DFT results

## CaNiGe [P4/nmm], (100) surface, 12.4 Å film
DFT-r2SCAN results
specific surface energy: 0.97 J m-2

## rhombohedral Zr6RuIn intermetallic [R-3, no. 148], (10-10) surface, 4.7 Å slab
DFT-PBEsol results
specific surface energy: 1.61 J m-2

## monoclinic Ta2NbIn2Se6 (tantalum niobium indium selenide) [C2, no. 5], tantalum-site lead, site fraction 1/6
DFT-HSE06 results
density of states within about 0.4 eV of the Fermi energy: 0.164 states/eV per atom

## Hf5Ru4Zn [P4/mmm]
HSEsol results
density of states within about 0.2 eV of the Fermi energy: 0.123 states/eV per atom

## rhombohedral RhTe6Br3 [R-3c, no. 167], bromine-site iodine, site fraction 1/12
HSEsol results
theoretical max. energy gap near E_F: 1.726 eV
theoretical electronic gap between occupied and empty levels: 1.726 eV

## Sc2RhZn [Fm-3m], (110) surface, 9.2 Å film
WC results
density of states within about 0.2 eV of the Fermi energy: 0.890 states/eV per atom

## Y3Sc2 [C2/c], (001) surface, 4.1 Å film
PET-MAD-S 1.6 (machine-learned potential) results
remark: doubtful
specific surface energy: 1.26 J m-2

## triclinic SnPtTa4S12 (tin platinum tantalum sulfide) [P-1, no. 2]
HSE06+D3(BJ) results
density of states within about 0.4 eV of the Fermi energy: 0.159 states/eV per atom

## rhombohedral Ti8C4N3O [R-3m, no. 166], neutral oxygen interstitial, simulation box of 32 atoms
OFR2 results
density of states within about 0.4 eV of the Fermi energy: 0.332 states/eV per atom

## orthorhombic HfNiGe (hafnium nickel germanide) [Pnma, no. 62], (0 1 0) surface, 5.7 Å slab
DFT-r2SCAN results
mean distance to the closest neighbouring atom: 2.470 Å
film thickness t from the outermost nuclear positions: 4.284 Å
shortest nearest-neighbor distance: 2.306 Å

## trigonal In5AlN5As [P3m1, no. 156], neutral indium vacancy (site 4 of 5), 36-atom supercell, referenced to the pure elements
DFT (LDA) results
remark: doubtful: it includes the strain energy of another functional's geometry
formation energy: -0.42 eV

## tetragonal Ti3MoCu2 intermetallic [P4/mmm, no. 123], (1 1 0) surface, 4.4 Å slab
DFT-PBEsol results
density of states within about 0.2 eV of the Fermi energy: 1.094 states/eV per atom

## tetragonal Y2RhAl4Ge2 (yttrium rhodium aluminum germanide) [I4/mmm, no. 139], (1 0 0) surface, 6.2 Å slab
DFT-PBEsol results
specific surface energy: 1.46 J m-2

## tetragonal Sc3PdNi2 intermetallic [P4/mmm, no. 123], nickel-site cobalt, site fraction 1/8
AM05 results
density of states within about 0.4 eV of the Fermi energy: 0.691 states/eV per atom

## tetragonal CaIn6Ga intermetallic [P4/mmm, no. 123], neutral calcium antisite on the gallium site, 32-atom supercell, referenced to the pure elements
PET-OMat-S (machine-learned potential) results
formation energy: -1.22 eV

## SnPb5SeTeS4 [Pm]
DFT-r2SCAN results
ΔE_f: -0.58 eV per atom

## rhombohedral CdAlSbTe [R3m, no. 160], tellurium-site bismuth, site fraction 1/7
DFT-r2SCAN results
unit-cell parameter a: 4.453 Å
c lattice constant: 22.44 Å
mean dopant-site bond length (CN = 4): 2.797 Å
change in average atomic volume: 0.421 %

## trigonal TiWCN [P3, no. 143], titanium-site niobium (site 3 of 3), site fraction 1/9
DFT-r2SCAN results
density of states within about 0.4 eV of the Fermi energy: 0.315 states/eV per atom

## tetragonal MgZrNi2Bi2 intermetallic [I-42d, no. 122], (1 1 0) surface, 8.7 Å slab
PET-OMat-S (machine-learned potential) results
specific surface energy: 1.06 J m-2

## cubic TaO (tantalum oxide) [Pm-3m, no. 221], (1 1 0) surface, 9.9 Å slab
HISS results
density of states within about 0.2 eV of the Fermi energy: 0.232 states/eV per atom

## orthorhombic Rb2CoNi2S4 (rubidium cobalt nickel sulfide) [Fmmm, no. 69], neutral hydrogen interstitial defect, simulation box of 36 atoms
HISS results
theoretical max. energy gap near E_F: 2.725 eV
theoretical electronic gap between occupied and empty levels: 2.725 eV
cell spin magnetic moment: 3 Bohr magnetons
largest on-site spin moment: 1.062 Bohr magnetons

## stannite Cu2HgSiTe4, mercury-site bismuth, site fraction 1/5
DFT-HSE06 results
theoretical electronic gap between occupied and empty levels: 0.563 eV
cell spin magnetic moment: 1 Bohr magnetons
largest on-site spin moment: 0.281 Bohr magnetons

## tetragonal Ta5W4Al intermetallic [P4/mmm, no. 123], (1 1 0) surface, 6.9 Å slab
PET-OMat-S (machine-learned potential) results
specific surface energy: 2.65 J m-2

## trigonal Ti3Mo2Si3C8 [P3m1, no. 156], silicon-site gallium (site 1 of 3), dopant: Ga, 16.7%
DFT-r2SCAN results
unit-cell parameter a: 3.200 Å
c lattice constant: 21.91 Å
mean dopant-site bond length (CN = 4): 2.012 Å
change in average atomic volume: 1.185 %